Computed values

InGaZnO$_{4}$ in the amorphous state, O atom (neighbours Ga at 1.83 Å (which has 4 O), Ga at 1.89 Å (4 O), In at 2.16 Å (6 O)), pristine structure from quench run 5, 1 eV line broadening, absolute energy scale set by the measured peak of ZnO
functional: r2SCAN with half a core hole
remark: not checked against measurements; a learned potential made the glass
σ$_{peak}$ (O K-edge absorption, 1st of 4 peaks): 0.85 Mb
σ$_{abs}$ at O K-edge peak 2 of 4: 1.10 Mb
σ$_{abs}$ at the 3rd of 4 O K-edge peaks: 0.93 Mb
maximum cross-section of the 4th of 4 peaks in the O K-edge absorption spectrum: 0.40 Mb

amorphous InGaZnO_x (In/Ga/Zn molar ratio 2/1/1), O atom (neighbours Zn at 1.92 Å (which has 4 O), In at 2.03 Å (6 O), In at 2.13 Å (6 O); 3.4 Å from the defect) at an O vacancy (charge 0; the missing O was bonded to 2 In and 2 Zn; nearest metals In at 1.3 Å, In at 1.8 Å, Zn at 2.3 Å, Zn at 2.7 Å and Ga at 3.5 Å), 1 eV line broadening, absolute energy scale set by the measured peak of ZnO
functional: r2SCAN with a full core hole
remark: not checked against measurements; a learned potential made the glass; includes a lasting rearrangement of the glass
σ$_{peak}$ (O K-edge absorption, 1st of 3 peaks): 1.01 Mb
σ$_{abs}$ at O K-edge peak 2 of 3: 0.84 Mb
σ$_{abs}$ at the 3rd of 3 O K-edge peaks: 0.37 Mb

amorphous InGaZnO_x (In/Ga/Zn molar ratio 4/1/1), O atom (neighbours Ga at 1.80 Å (which has 4 O), In at 2.13 Å (6 O), In at 2.14 Å (6 O)), pristine structure from quench run 4, 1 eV line broadening, absolute energy scale set by the measured peak of ZnO
functional: r2SCAN with a full core hole
remark: not checked against measurements; a learned potential made the glass
σ$_{peak}$ (O K-edge absorption, 1st of 2 peaks): 1.22 Mb
σ$_{abs}$ at O K-edge peak 2 of 2: 0.95 Mb

amorphous InGaZnO_x (In/Ga/Zn molar ratio 10/1/1), O atom (of a hydroxyl; neighbours In at 2.24 Å (which has 5 O), In at 2.29 Å (6 O), In at 2.34 Å (6 O); H at 0.974 Å; 0.97 Å from the defect) at interstitial H (charge +1; as a hydroxyl; nearest metals In at 2.6 Å, In at 2.7 Å, In at 2.8 Å, Ga at 3.0 Å and In at 3.2 Å), 1 eV line broadening, absolute energy scale set by the measured peak of ZnO
functional: r2SCAN with half a core hole
remark: not checked against measurements; a learned potential made the glass
σ$_{peak}$ (O K-edge absorption, 1st of 2 peaks): 1.32 Mb
σ$_{abs}$ at O K-edge peak 2 of 2: 0.91 Mb

amorphous In-Ga-Zn oxide (In:Ga:Zn = 5:1:3), O atom (neighbours Zn at 1.96 Å (which has 4 O), Zn at 2.09 Å (5 O), In at 2.16 Å (6 O), In at 2.18 Å (6 O)), defect-free, quenched sample 1, 1 eV broadening, energy scale calibrated to ZnO's measured peak
functional: LAK with a full core hole on r2SCAN geometries
remark: not checked against measurements; a learned potential made the glass
σ$_{peak}$ (O K-edge absorption, 1st of 2 peaks): 1.11 Mb
σ$_{abs}$ at O K-edge peak 2 of 2: 0.90 Mb

amorphous In-Ga oxide (In:Ga = 1:1), O atom (neighbours Ga at 1.87 Å (which has 4 O), In at 2.15 Å (6 O), In at 2.19 Å (6 O); 3.26 Å from the defect) at an O vacancy (charge +2; the missing O was bonded to 1 In and 2 Ga; nearest metals Ga at 1.8 Å, In at 2.3 Å, Ga at 2.7 Å, Ga at 2.8 Å and In at 3.2 Å), 1 eV broadening, energy scale calibrated to ZnO's measured peak
functional: r2SCAN with half a core hole
remark: not checked against measurements; a learned potential made the glass; includes a lasting rearrangement of the glass
σ$_{peak}$ (O K-edge absorption, 1st of 3 peaks): 0.94 Mb
σ$_{abs}$ at O K-edge peak 2 of 3: 1.04 Mb
σ$_{abs}$ at the 3rd of 3 O K-edge peaks: 0.49 Mb

amorphous In-Ga-Zn oxide (In:Ga:Zn = 4:2:3), O atom (neighbours Ga at 1.84 Å (which has 4 O), Ga at 1.84 Å (4 O), Zn at 1.99 Å (4 O)), defect-free, quenched sample 3, 1 eV broadening, energy scale calibrated to ZnO's measured peak
functional: LAK with a full core hole on r2SCAN geometries
remark: not checked against measurements; a learned potential made the glass
σ$_{peak}$ (O K-edge absorption, 1st of 2 peaks): 1.28 Mb
σ$_{abs}$ at O K-edge peak 2 of 2: 0.38 Mb

amorphous InGaZnO_x (In/Ga/Zn molar ratio 1/3/6), O atom (neighbours Ga at 1.84 Å (which has 4 O), Ga at 1.87 Å (4 O), Zn at 2.01 Å (5 O)), pristine structure from quench run 1, 1 eV line broadening, absolute energy scale set by the measured peak of ZnO
functional: r2SCAN with a full core hole
remark: not checked against measurements; a learned potential made the glass
σ$_{peak}$ (O K-edge absorption, 1st of 4 peaks): 0.91 Mb
σ$_{abs}$ at O K-edge peak 2 of 4: 1.02 Mb
σ$_{abs}$ at the 3rd of 4 O K-edge peaks: 0.73 Mb
maximum cross-section of the 4th of 4 peaks in the O K-edge absorption spectrum: 0.46 Mb

amorphous InGaZnO_x (In/Ga/Zn molar ratio 1/1/2), O atom (neighbours Ga at 1.80 Å (which has 4 O), Zn at 1.87 Å (4 O), In at 2.14 Å (6 O)), pristine structure from quench run 4, 1 eV line broadening, absolute energy scale set by the measured peak of ZnO
functional: r2SCAN with half a core hole
remark: not checked against measurements; a learned potential made the glass
σ$_{peak}$ (O K-edge absorption, 1st of 3 peaks): 1.09 Mb
σ$_{abs}$ at O K-edge peak 2 of 3: 1.02 Mb
σ$_{abs}$ at the 3rd of 3 O K-edge peaks: 0.43 Mb

In$_{2}$O$_{3}$ in the amorphous state, O atom (neighbours In at 2.06 Å (which has 4 O), In at 2.21 Å (4 O), In at 2.24 Å (5 O); 2.84 Å from the defect) at an O vacancy (charge 0; the missing O was bonded to 3 In; nearest metals In at 1.7 Å, In at 2.0 Å, In at 2.6 Å, In at 3.8 Å and In at 3.8 Å), 1 eV line broadening, absolute energy scale set by the measured peak of ZnO
functional: r2SCAN with a full core hole
remark: not checked against measurements; a learned potential made the glass; it may ionize in a larger cell
σ$_{peak}$ (O K-edge absorption, 1st of 6 peaks): 0.66 Mb
σ$_{abs}$ at O K-edge peak 2 of 6: 0.81 Mb
σ$_{abs}$ at the 3rd of 6 O K-edge peaks: 0.71 Mb
maximum cross-section of the 4th of 6 peaks in the O K-edge absorption spectrum: 0.50 Mb
maximum cross-section of the 5th of 6 peaks in the O K-edge absorption spectrum: 0.45 Mb
maximum cross-section of the 6th of 6 peaks in the O K-edge absorption spectrum: 0.37 Mb

amorphous InGaZnO_x (In/Ga/Zn molar ratio 5/1/6), O atom (neighbours Zn at 1.95 Å (which has 4 O), Zn at 1.95 Å (4 O), In at 2.12 Å (5 O), Zn at 2.14 Å (5 O)), pristine structure from quench run 4, 1 eV line broadening, absolute energy scale set by the measured peak of ZnO
functional: LAK with a full core hole on r2SCAN geometries
remark: not checked against measurements; a learned potential made the glass
σ$_{peak}$ (O K-edge absorption, 1st of 3 peaks): 0.97 Mb
σ$_{abs}$ at O K-edge peak 2 of 3: 0.60 Mb
σ$_{abs}$ at the 3rd of 3 O K-edge peaks: 0.57 Mb

amorphous InGaO_x (In/Ga = 3/1), O atom (neighbours Ga at 1.82 Å (which has 4 O), In at 2.06 Å (5 O), In at 2.22 Å (6 O)), pristine structure from quench run 4, 1 eV line broadening, absolute energy scale set by the measured peak of ZnO
functional: LAK with a full core hole on r2SCAN geometries
remark: not checked against measurements; a learned potential made the glass
σ$_{peak}$ (O K-edge absorption, 1st of 4 peaks): 1.03 Mb
σ$_{abs}$ at O K-edge peak 2 of 4: 0.65 Mb
σ$_{abs}$ at the 3rd of 4 O K-edge peaks: 0.58 Mb
maximum cross-section of the 4th of 4 peaks in the O K-edge absorption spectrum: 0.56 Mb

amorphous InGaZnO_x (In/Ga/Zn molar ratio 1/2/1), O atom (neighbours Zn at 1.87 Å (which has 3 O), Ga at 1.88 Å (5 O), Zn at 2.09 Å (4 O), In at 2.36 Å (6 O); 2.41 Å from the defect) at an O vacancy (charge +2; the missing O was bonded to 1 Ga and 3 Zn; nearest metals Zn at 2.2 Å, Zn at 2.4 Å, Ga at 2.7 Å, Zn at 2.9 Å and In at 3.5 Å), 1 eV line broadening, absolute energy scale set by the measured peak of ZnO
functional: LAK with a full core hole on r2SCAN geometries
remark: not checked against measurements; a learned potential made the glass
σ$_{peak}$ (O K-edge absorption, 1st of 3 peaks): 1.08 Mb
σ$_{abs}$ at O K-edge peak 2 of 3: 0.68 Mb
σ$_{abs}$ at the 3rd of 3 O K-edge peaks: 0.49 Mb

amorphous In-Ga-Zn oxide (In:Ga:Zn = 1:1:4), O atom (neighbours Ga at 1.82 Å (which has 4 O), Zn at 1.96 Å (4 O), Zn at 1.98 Å (4 O)), defect-free, quenched sample 1, 1 eV broadening, energy scale calibrated to ZnO's measured peak
functional: r2SCAN with a full core hole
remark: not checked against measurements; a learned potential made the glass
σ$_{peak}$ (O K-edge absorption, 1st of 3 peaks): 1.05 Mb
σ$_{abs}$ at O K-edge peak 2 of 3: 1.02 Mb
σ$_{abs}$ at the 3rd of 3 O K-edge peaks: 0.42 Mb

Ga$_{2}$O$_{3}$ in the amorphous state, O atom (neighbours Ga at 1.85 Å (which has 5 O), Ga at 1.87 Å (4 O), Ga at 1.92 Å (5 O)), pristine structure from quench run 3, 1 eV line broadening, absolute energy scale set by the measured peak of ZnO
functional: LAK with a full core hole on r2SCAN geometries
remark: not checked against measurements; a learned potential made the glass
σ$_{peak}$ (O K-edge absorption, 1st of 4 peaks): 1.33 Mb
σ$_{abs}$ at O K-edge peak 2 of 4: 0.71 Mb
σ$_{abs}$ at the 3rd of 4 O K-edge peaks: 0.59 Mb
maximum cross-section of the 4th of 4 peaks in the O K-edge absorption spectrum: 0.62 Mb

amorphous InZnO_x (In/Zn = 1/1), O atom (neighbours Zn at 2.16 Å (which has 4 O), Zn at 2.27 Å (4 O), In at 2.30 Å (5 O), In at 2.35 Å (6 O), In at 2.40 Å (6 O)), pristine structure from quench run 4, 1 eV line broadening, absolute energy scale set by the measured peak of ZnO
functional: r2SCAN with a full core hole
remark: not checked against measurements; a learned potential made the glass
σ$_{peak}$ (O K-edge absorption, 1st of 2 peaks): 0.88 Mb
σ$_{abs}$ at O K-edge peak 2 of 2: 1.23 Mb